Calculated properties

CuAl2 [#140]; r2SCAN; mean Bader charge of Cu: -2.06 e; mean Bader charge of Al: 1.03 e